{"compound": "ordered AgCl0.5I0.5", "space_group": "No. 156", "method": "r²SCAN", "electron effective mass [electron masses]": 0.27}
{"compound": "nickel(II) selenite", "space_group": "No. 62", "system": "-4.5% biaxial (001) strain at constant perpendicular cell length", "method": "GGA-PBEsol", "remark": "not the ground state; doubtful", "electron effective mass [electron masses]": 3.91}
{"compound": "CH7N7O4", "space_group": "No. 7", "system": "+1.5% biaxial (001) strain at constant perpendicular cell length", "method": "rVV10", "remark": "doubtful", "electron effective mass [electron masses]": 6.37}
{"compound": "Rb2TeO4", "space_group": "I4/mmm", "method": "DFT-LDA", "electron effective mass [electron masses]": 0.69}
{"compound": "AgAlGeS4", "space_group": "I-4", "system": "+1% uniaxial strain along [001]", "method": "HSE", "remark": "doubtful", "electron effective mass [electron masses]": 0.82}
{"compound": "pyrochlore-type lanthanum zirconium oxide", "system": "+2% biaxial (001) strain at constant perpendicular cell length", "method": "r²SCAN", "remark": "doubtful", "electron effective mass [electron masses]": 1.08}
{"compound": "NbSe2Cl2", "system": "atomically thin sheet, -1% in-plane uniaxial strain perpendicular to the shortest lattice vector", "method": "DFT-LDA", "electron effective mass [electron masses]": 1.22}
{"compound": "CaMgPb2P4", "space_group": "No. 82", "method": "r²SCAN", "electron effective mass [electron masses]": 0.15}
{"compound": "Sc2AlBN4", "space_group": "No. 6", "system": "at the lattice parameters of Ga2AlBN4", "method": "r²SCAN", "electron effective mass [electron masses]": 0.57}
{"compound": "Bi2OTe2", "space_group": "No. 129", "system": "under an applied pressure of 2 GPa", "method": "r2SCAN+D3(BJ)", "electron effective mass [electron masses]": 0.21}
{"compound": "Na2LiSbSe4", "space_group": "I-4", "system": "on the lattice of Na2LiPSe4", "method": "GGA-PBEsol", "electron effective mass [electron masses]": 0.68}
{"compound": "ordered GeS0.25Se0.75", "space_group": "No. 6", "system": "uniaxial [010] strain of +2%, laterally clamped", "method": "rev-vdW-DF2", "remark": "doubtful", "electron effective mass [electron masses]": 0.26}
{"compound": "ordered RbTe0.75Se0.25", "space_group": "No. 6", "system": "(001) plane strained biaxially by -1.5%", "method": "r²SCAN", "electron effective mass [electron masses]": 0.95}
{"compound": "NaCuBi2O2Se2", "space_group": "No. 115", "method": "r²SCAN", "electron effective mass [electron masses]": 0.31}
{"compound": "aluminium tetraoxycarbide", "space_group": "No. 36", "method": "TPSS", "electron effective mass [electron masses]": 0.38}
{"compound": "C2H4N2O2", "space_group": "No. 14", "system": "under an applied pressure of 3 GPa", "method": "HSE06+D3", "electron effective mass [electron masses]": 1.11}